First-principles data

r2SCAN+rVV10//rev-vdW-DF2 run on the reaction AlH(CH3)2I* + Cu* → AlH(CH3)I* + Cu(CH3)* on Al/Cu-terminated η2-CuAl(001) (axes b < c < a) (remark: the same calculation in rev-vdW-DF2 missed its lab check) finished: activation energy relative to the separately adsorbed reactants = 0.35 eV
rev-vdW-DF2 run on the reaction Ni(iPr-amd)2* + H* → Ni(iPr-amd)* + HiPr-amd* on Ni/Si-terminated NiSi(010) (axes b < a < c), HiPr-amd: N,N'-diisopropylacetamidine, iPr-amd: N,N'-diisopropylacetamidinate (remark: this method missed its lab check; the surface itself rearranges; the barrier may be far too high, as the path may not begin at the reactant's lowest pose; only an estimate, as no saddle converged) finished: activation energy relative to the separately adsorbed reactants = 1.21 eV
optB88-vdW//rev-vdW-DF2 run on reaction of adsorbed Ni(tmeda)Cl2 with adsorbed Al(CH3)2 to give adsorbed Ni(tmeda)Cl and adsorbed Al(CH3)2Cl on Al-terminated Ni2Al3(10-11), tmeda: tetramethylethylenediamine (remark: the same calculation in rev-vdW-DF2 missed its lab check; a lower path, on which other bonds change too, may exist; a much lower path may exist) finished: activation energy relative to the separately adsorbed reactants = 1.35 eV
RPBE//rev-vdW-DF2 run on the reaction Rh(acac)(CO)2* + O* → Rh(CH3C(O)CHC(CH2)O)(CO)2* + OH* on Rh(211) precovered with 7.9 O per nm², 1.78 nm² cell, acac: acetylacetonate (remark: the surface itself rearranges; the layer rearranges into a higher form than its reference, and a lower one may exist; the barrier may be too high, as the path starts above the reactants' lowest state) finished: activation energy relative to the separately adsorbed reactants = 2.90 eV
rev-vdW-DF2 run on the reaction Mo(CH2CHCH2)Cp(CO)2* + O* → Mo(cyclo[CCHCHCHCH])(CH2CHCH2)(CO)2* + OH* on Mo(110) precovered with 4.6 O per nm², 1.75 nm² cell (remark: this method missed its lab check on clean surfaces' barriers; the barrier may be too high, as the path starts above the reactants' lowest state) finished: activation energy relative to the separately adsorbed reactants = 2.13 eV
RPBE//rev-vdW-DF2 run on reaction Ir(MeCp)(chd)* + H* → Ir(chd)* + MeCpH* on Ir(211) precovered with 5.5 H per nm², 1.82 nm² cell, MeCpH: 1-methylcyclopentadiene, chd: 1,3-cyclohexadiene (remark: an adsorbate's ring lies on the surface, and has nearly left its metal; the barrier may be too low, as DFT didn't follow the whole path; a lower path may have been missed) finished: activation energy relative to the separately adsorbed reactants = 0.57 eV
RPBE//rev-vdW-DF2 run on the reaction AlCl3* + NiCl2* → AlCl4* + NiCl* on Al-terminated NiAl(100) (remark: close to its periodic image, so may depend on the cell's size) finished: activation energy relative to the separately adsorbed reactants = 0.93 eV
optB88-vdW//rev-vdW-DF2 run on reaction Cu(hfac)(cod)* + H* → Cu(cod)* + Hhfac* on Al-terminated θ-CuAl2(001) precovered with 13.7 H per nm², 1.83 nm² cell, Hhfac: hexafluoroacetylacetone (enol), cod: 1,5-cyclooctadiene, hfac: hexafluoroacetylacetonate (remark: the same calculation in rev-vdW-DF2 missed its lab check on clean surfaces' barriers; the surface itself rearranges; the layer rearranges into a higher form than its reference, and a lower one may exist; an adsorbed state may be short-lived; it may split as it lands; may include a further rebuilding of the surface; only an estimate, as no saddle converged) finished: activation energy relative to the separately adsorbed reactants = 2.30 eV
rev-vdW-DF2 run on surface reaction MoBr4* + SiI3* → MoBr3* + SiBrI3* on the Si-terminated (10-11) surface of hexagonal MoSi2 (remark: this method missed its lab check; the surface itself rearranges; an adsorbate has partly split; close to its periodic image, so may depend on the cell's size; the path's real top is probably higher; only an estimate, as no saddle converged; further bonds break past the saddle) finished: activation energy relative to the separately adsorbed reactants = 1.10 eV
RPBE//rev-vdW-DF2 run on Ti(CH3)Cl3* + AlCl3* → Ti(CH3)Cl2* + AlCl4* on Al3Ti(110) (Al termination) (remark: further bonds break past the saddle) finished: activation energy relative to the separately adsorbed reactants = 0.97 eV
rev-vdW-DF2 run on reaction Co(tmeda)Cl* + AlH3Cl* → CoH(tmeda)Cl* + AlH2Cl* on Al/Co-terminated CoAl(110), tmeda: tetramethylethylenediamine (remark: this method missed its lab check; a lower minimum lies just before the saddle; only an estimate, as no saddle converged; the top lies below the separated reactants or products) finished: activation energy relative to the separately adsorbed reactants = -0.01 eV
r2SCAN+rVV10//rev-vdW-DF2 run on conversion of adsorbed CH2CHO and adsorbed oxygen into adsorbed CH2CO and adsorbed OH on Pt(111) (remark: the same calculation in rev-vdW-DF2 missed its lab check) finished: activation energy relative to the separately adsorbed reactants = 1.37 eV
RPBE//rev-vdW-DF2 run on the reaction H2O* + O* → 2 OH* on Si/Ti-terminated C54-TiSi2(131) (axes a < b < c) finished: activation energy relative to the separately adsorbed reactants = 0.56 eV
optB88-vdW//rev-vdW-DF2 run on Langmuir–Hinshelwood reaction between Si2H6* and F* giving SiH3SiH2* and HF* on Si-terminated HfSi(210) (axis convention b < c < a) (remark: the same calculation in rev-vdW-DF2 missed its lab check; an adsorbate has partly split; only an estimate, as no saddle converged) finished: activation energy relative to the separately adsorbed reactants = 1.72 eV
r2SCAN+rVV10//rev-vdW-DF2 run on reaction Al(C2H5)* + H* → Al* + C2H6* on Al/Ru-terminated RuAl(110) (remark: the same calculation in rev-vdW-DF2 missed its lab check; the slab's lower magnetic state isn't used) finished: activation energy relative to the separately adsorbed reactants = 1.80 eV
r2SCAN+rVV10//rev-vdW-DF2 run on reaction Hf(NH)Cl2* + H* → Hf(NH)Cl* + HCl* on the Hf/N-terminated HfN(100) surface (remark: the same calculation in rev-vdW-DF2 missed its lab check; the path's real top is probably higher; a lower minimum lies just before the saddle; only an estimate, as no saddle converged; a reactant or product has no intact minimum) finished: activation energy relative to the separately adsorbed reactants = 3.29 eV